formula  symmetry  system  theory  computed band gap [eV]
(001) MgZrSb surface  I4/mmm, no. 139  film thickness 22.1 Å  HSE  0.00